Computed values

(Ca, Ta)-codoped w-GaN with Ca on 8.33% and Ta on 4.17% of cation sites, 0 GPa, Ga42Ca4Ta2N48 quasirandom supercell, single configuration; r2SCAN+rVV10; volume per cation site: 23.73 Å³; lattice parameter ratio c/a: 1.611; average internal parameter u: 0.3791
Y-substituted m-phase Hf0.5Zr0.5O2 (P21/c) with an Y cation fraction of 6.25% and a compensating O-vacancy fraction of 1.56%, polar-phase (111) in-plane lattice, ε∥ = +3%, this phase in its lowest-energy epitaxial orientation, single quasirandom Hf15Zr15Y2O63 supercell; r2SCAN+rVV10; volume per cation site: 34.40 Å³; σin-plane, mean (+ tensile, − compressive): 0.0 GPa
polar orthorhombic (space group No. 29) HfO2 co-substituted with Al (12.5% of cation sites) and Ce (6.25% of cation sites) plus compensating O-site vacancies (3.12% of O sites), 0 GPa, Hf26Al4Ce2O62 quasirandom supercell, single configuration; r2SCAN+rVV10; volume per cation site: 32.89 Å³; mean polar shift of the anions from ideal fluorite positions: 0.223 Å
Ce-substituted Pca2₁ ZrO2, 12.5% of cation sites, zero stress, one Zr28Ce4O64 SQS supercell, coherent switching, oxygen moving across the cation planes, Pbcm pathway; r2SCAN+rVV10; cell volume per cation at the saddle point: 34.00 Å³; calculated band gap Eg (at the transition state): 2.29 eV
Si-substituted Pca2₁ HfO2, 6.25% of cation sites, polar-phase (001) in-plane lattice, ε∥ = +1%, this phase in its lowest-energy epitaxial orientation, single quasirandom Hf30Si2O64 supercell; r2SCAN+rVV10; volume per cation site: 33.27 Å³; σin-plane, mean (+ tensile, − compressive): 2.1 GPa
polar orthorhombic Hf0.5Zr0.5O2 (space group 29) with cation-site Mg at 3.12% and compensating O vacancies on 1.56% of the O sublattice, polar-phase (001) in-plane lattice, ε∥ = 0%, this phase in its lowest-energy epitaxial orientation, single quasirandom Zr16Hf15MgO63 supercell; r2SCAN+rVV10; volume per cation site: 33.50 Å³; σin-plane, mean (+ tensile, − compressive): 0.0 GPa
planar-constrained hexagonal h-AlN with 33.3% of the cations replaced by Lu, in-plane lattice fixed to that of wurtzite (0001) at +2% biaxial strain, one Al32Lu16N48 special quasirandom structure; r2SCAN+rVV10; volume per cation site: 22.63 Å³; lattice parameter ratio c/a: 1.356; σin-plane, mean (+ tensile, − compressive): -12.7 GPa
(Ca, Ti)-codoped w-AlN with Ca on 8.33% and Ti on 8.33% of cation sites, film orientation (0001), +1% biaxial strain, Al40Ca4Ti4N48 simulation cell, one quasi-random structure; r2SCAN+rVV10; volume per cation site: 22.24 Å³; lattice parameter ratio c/a: 1.550; average internal parameter u: 0.3890; σin-plane, mean (+ tensile, − compressive): 3.7 GPa
wurtzite AlN carrying Ca on the cation sublattice at 4.17% site occupancy and O on the anion sublattice at 4.17% site occupancy, unstressed, one Al46Ca2N46O2 SQS, +P to −P along the lowest unconstrained path located, 48 f.u. switched; r2SCAN+rVV10; cell volume per cation at the saddle point: 21.59 Å³; c/a ratio at the saddle point: 1.617; calculated band gap Eg (at the transition state): 3.96 eV
wurtzite GaN alloyed with Sc at 33.3% of the cation sites, (0001) film with εxx = εyy = 0% in the film plane, one Ga32Sc16N48 SQS supercell, all dipoles reversed together via the layered hexagonal structure; r2SCAN+rVV10; cell volume per cation at the saddle point: 22.76 Å³; c/a ratio at the saddle point: 1.464; calculated band gap Eg (at the transition state): 2.48 eV
tetragonal (P42/nmc) HfO2 with Y on 6.25% of the cation sites and Nb on 6.25% of the cation sites, stress-free, one quasi-random Hf28Y2Nb2O64 cell; r2SCAN+rVV10; volume per cation site: 33.33 Å³
polar orthorhombic Hf0.5Zr0.5O2 (space group 29) with cation-site Sr at 3.12% and compensating O vacancies on 1.56% of the O sublattice, film orientation (111), 0% biaxial strain, Zr16Hf15SrO63 simulation cell, one quasi-random structure; r2SCAN+rVV10; volume per cation site: 33.76 Å³; mean polar shift of the anions from ideal fluorite positions: 0.281 Å; σin-plane, mean (+ tensile, − compressive): 0.0 GPa